First-principles data

1. Ti3NbMn8 [P3m1]: r2SCAN volume 14 Å³ per atom
2. KScPuBr6 [P-31c]: r2SCAN+rVV10 volume 35 Å³ per atom
3. K4In3RuO8 [R-3m]: r2SCAN volume 14 Å³ per atom
4. Ca2CrNbO6 [Fm-3m]: r2SCAN+U volume 12 Å³ per atom
5. Sc20Si12C [P2/m]: r2SCAN volume 19 Å³ per atom
6. CrSO4 [Cmcm]: r2SCAN+U volume 12 Å³ per atom
7. C10H10N4O2S2 [P-1]: r2SCAN+rVV10 volume 11 Å³ per atom
8. ScNiCu [Cmcm]: r2SCAN volume 15 Å³ per atom
9. La2SiO5 [C2/c]: r2SCAN volume 16 Å³ per atom
10. SrEuNiO2Br2 [I4mm]: r2SCAN+U volume 20 Å³ per atom
11. Ni9Ga2Ge [P4/mmm]: r2SCAN volume 11 Å³ per atom
12. CaCdCoF6 [P-31c]: r2SCAN+U volume 14 Å³ per atom
13. LaScCu2As4 [P4mm]: r2SCAN volume 19 Å³ per atom
14. Ba2LaBiO6 [R-3]: r2SCAN volume 17 Å³ per atom
15. KUPuBr6 [P-31c]: r2SCAN+U volume 40 Å³ per atom
16. K3AcAs2S8 [C2/c]: r2SCAN+rVV10 volume 28 Å³ per atom